formula	space group	theory	V/N [Å3/atom]
HgBaBi	#187	rSCAN	37.1